Calculated properties

La2AuP2O (space group C2/m), (110) surface, 8.0 Å film by HSEsol+SOC (remark: doubtful: it includes the strain energy of another functional's geometry) → surface formation energy 1.2 J m-2